With an optimally tuned hybrid (PBE-based, with a spin-orbit correction), we obtain for RbAlTiO4 (Pna21) a calculated lowest direct band gap minus fundamental band gap from the optimally tuned hybrid of 0.00 eV.